First-principles data

reaction Ru(Me-amd)2(CO)2* + O* → Ru(CH3NC(CH3)NCH2)(Me-amd)(CO)2* + OH* on Ru(10-11), Me-amd: N,N'-dimethylacetamidinate
functional: optB88-vdW//rev-vdW-DF2
remark: this method puts whole depositions too far uphill
reaction energy with each species adsorbed separately: 0.14 eV

clean Si(001)-2x1, reaction C2H2(g) → C2H2* (addition to dangling bonds; one C atom bonds to each site) at the two atoms of one dimer (bare Si and bare Si), surface cell area 2.36 nm²
functional: rev-vdW-DF2//r2SCAN+rVV10
remark: not checked against measurements
reaction energy ΔE, separated reactants → product: -2.76 eV